Calculated properties

We ran DFT-r2SCAN on ordered SnSe0.4Te0.6 [No. 166] (+2.4% uniaxial deformation along [0001]) and found that its mean transverse strain is -0.793 %.